First-principles data

* H-terminated Si0.5Ge0.5(100)-(2×1) (one H per dimer atom), surface Ge atom (bonded to H and 2 Ge, and to Si of the adsorbate; 0.1 Å above the adsorbate-free surface's top heavy atom) beside reacted SiF2 (inserted into a surface Ge-Si bond), coverage 0.82 per nm²: HSE06 ΔSCF on r²SCAN+rVV10 geometries (remark: its lab check passed, but had no case like this; one random arrangement of the alloy; a 3p hole stands in for the 3d one; other products may be lower) Ge 3d5/2 BE (vs. E_vac of the adsorbate-free surface, one-point calibration to experiment) 33.94 eV, Ge 3d5/2 binding energy shift relative to the substrate peak 0.25 eV
* fully Cl-covered Ge(111) (one terminal Cl per top Ge): HSE06 ΔSCF on r²SCAN+rVV10 geometries (remark: a 3p hole stands in for the 3d one) EB(Ge 3d5/2) (interior site ~6 Å deep, E_vac = 0, calibrated to one experimental line) 35.56 eV